Calculations on Ba₃MgGe₂ (space group Pn-3m, No. 224) with PBEsol (remark: doubtful: the cell and its end members may not have kept one structure) yield a mixing energy relative to Mg₂Ge and Ba₂Ge in the Fm-3m structure of 127.1 meV per atom.

Calculations on Rb₃BrI₂ (space group P-3m1, No. 164) with PBEsol yield a lowest optical phonon frequency at Γ (imaginary shown as negative) of 39.36 cm⁻¹, an orientationally averaged electronic relative permittivity εr,∞ of 2.790, a polarization-averaged long-wavelength refractive index of 1.670 and a Δn (ne − no) of -0.003.

Calculations on Ba₂N₂H (space group C2/c, No. 15) (-1% biaxial strain parallel to (001)) with HSE06 yield a calculated band-gap energy of 0.00 eV.

With LDA, we obtain for CsBi2F7 (space group Cmmm) (at 7.5 GPa) an average volume per atom of 17.0 Å³ per atom.

Calculations on Mg₄ZnCdSe₆ (space group C2/m, No. 12) with WC yield a directionally averaged hole effective mass (harmonic mean) of 0.693 m₀.

With HSE06, we obtain for TaTiN₂ (space group Cmc2₁, No. 36) an average volume per atom of 10.1 Å³ per atom.

Calculations on BaCu3B2 (space group P6/mmm) with r2SCAN yield a formation enthalpy of 0.34 eV per atom.

With r2SCAN, we obtain for ordered Cs₀.₆Li₀.₄Cl (space group Imm2, No. 44) (in the Cs₃Li₂Br₅ lattice) a calculated band-gap energy of 5.21 eV.

Calculations on Mg2NbO3 (space group C2/m) with CHGNet 0.3.0 (machine-learned potential) yield a ΘD (elastic) of 426.2 K.

Calculations on Mg₂Zn₃Al (space group R-3m, No. 166) with r2SCAN yield a DOS within ~0.2 eV of EF of 0.303 states/eV per atom, a direction-averaged Drude plasma frequency of 6.823 eV, an ab-plane unscreened plasma frequency of 6.778 eV, a Drude plasma energy ħω_p along the c axis of 6.911 eV, a ρ0λ averaged over transport directions of 10.88 10⁻¹⁶ Ω m² and an in-plane ρλ product of 11.23 10⁻¹⁶ Ω m².

With HSE06, we obtain for Sr3InO (space group Pm-3m) an average volume per atom of 28.3 Å³ per atom.

Calculations on AuAs (space group Imma, No. 74) (in the AuP lattice) with PBEsol (remark: doubtful) yield a mean nearest-neighbour (NN) spacing of 2.305 Å.